DFT results

Task: estimate the r2SCAN+rVV10 result for the reaction [C2H3O2]* + Hf(NEtMe)4 → NEtMe* + [C2H3O2]Hf(NEtMe)3* (Hf(NEtMe)4 = tetrakis(ethylmethylamido)hafnium) at a full inhibitor layer of acetic acid (bound by AcOH → C2H3O2* + ½ H2; 6.7 per nm²), less one molecule per cell, on bare Cu(111) (1.48 nm² cell) (remark: an unconfirmed saddle).
Answer: Bader atomic charge of the Cu atom taking part in the reaction, at the transition state 0.30 e, Bader atomic charge of the O atom taking part in the reaction, at the transition state -1.29 e, Bader atomic charge of the Hf atom taking part in the reaction, at the transition state 2.49 e and Bader atomic charge of the N atom taking part in the reaction, at the transition state -1.17 e